DFT results

compound  space group  case  method  remark  result
a regular Sn-O bond near the interface of amorphous SiO2 on rutile SnO2(101)  -  0.8 Å into the rutile SnO2 from interface 1, total charge 0, reaction: Sn-O + H2 → Sn-H + H-O  hybrid DFT (HSE06)  one path at one site in one model; the bonds that change differ from those named; not checked against measurements  forward barrier 0.66 eV; reverse barrier 1.64 eV; reaction energy (final less initial state) -0.98 eV
bare bixbyite In2O3(111)  -  surface In atom (bonded to 5 O, and to S of the adsorbate; 0.8 Å below the adsorbate-free surface's top heavy atom; one of 2 alike) beside reacted H2S (split into SH (on In) and H (on O)), coverage 0.56 per nm²  r2SCAN on r2SCAN+rVV10 geometries  other products may be lower  Bader charge of In (ground state) 1.86 e; Bader charge of In (with the core hole, counting its charge) 2.26 e
Hf_Si near the o-Hf0.5Zr0.5O2(100)/a-SiO2 interface  -  1.0 Å from interface 2 in a-SiO2, coordinated by 5 O  TASK  one site in one model; involves a charge at which the stack's own anions bond to each other; the same calculation in HSE06 missed its lab check  transition level above valence band of orthorhombic Hf0.5Zr0.5O2 (+2/0) 0.91 eV
gas-phase formation of RuO(HCOO)F3 and HF from RuOF4 and HCOOH by protonolysis  -  -  transition-state theory with Eckart tunneling on ωB97M-V//ωB97X-D3(BJ) (ωB97X-V for some structures)  this method missed its lab check on rates; overstated, as the saddle lies below the reactants  log10 of the rate constant in cm³ molecule⁻¹ s⁻¹ (100 °C, high-pressure limit) -12.0; log10 of the rate constant in cm³ molecule⁻¹ s⁻¹ (200 °C, high-pressure limit) -12.5; log10 of the rate constant in cm³ molecule⁻¹ s⁻¹ (300 °C, high-pressure limit) -12.8; log10 of the rate constant in cm³ molecule⁻¹ s⁻¹ (400 °C, high-pressure limit) -12.9
B impurity at the bcc-W Σ11(113)[1-10] STGB  -  Γ = 1/1.00 atoms/nm²  RPBE  only its sign in r2SCAN was checked against measurements  Rice-Wang change in the work of separation per solute atom (negative if embrittling) (solute left where the cleavage finds it) 0.74 eV
reaction Zn(C2H5)2(g) + 1/2 [CoCl2]2(g) → Co(s) + ZnCl2(g) + C2H4(g) + C2H6(g)  -  -  optB88-vdW//rev-vdW-DF2  this method missed its lab check, putting depositions too far uphill  electronic reaction energy -2.09 eV; reaction free energy with each gas at 1 bar (200 °C) -2.87 eV; reaction free energy with each gas at 1 bar (300 °C) -3.02 eV; reaction free energy with each gas at 1 bar (400 °C) -3.16 eV
α-quartz SiO2  P3_221, no. 154  zirconium replacing silicon adjacent to sulfur replacing oxygen, charge +3, spin 1/2, about C1 symmetry, nucleus: O with 2 Si at 1.59 to 1.64 Å, 3.01 Å from the atom with the most spin  hybrid DFT (HSE06)  -  principal ¹⁷O hyperfine value (smallest in size) -3.87 MHz; principal ¹⁷O hyperfine value (middle in size) -4.05 MHz; principal ¹⁷O hyperfine value (largest in size) -9.48 MHz; core-polarization part of the isotropic ¹⁷O hyperfine coupling 1.11 MHz
a-GaZnO (Ga:Zn = 1:1)  -  Ga atom (bonded to 4 O at 1.79 to 1.89 Å), no defects, quench #3  r2SCAN with semicore states  such values missed their lab check; a learned potential made the glass  quadrupole coupling C_Q of ⁷¹Ga -13.4 MHz